Computed values

Task: estimate the DFT (r2SCAN) result for Li$_{2}$Hg (P6/mmm).
Answer: density 6.95 g/cm³, formation energy with respect to competing phases 42 meV/atom, cohesive energy 1.49 eV/atom and total density of states (TDOS) at E$_{F}$ 0.36 per eV per atom

Task: estimate the DFT (r2SCAN) result for the (114) MoGaAl surface (I4$_{1}$md).
Answer: E$_{surf}$ 2.1 J m⁻²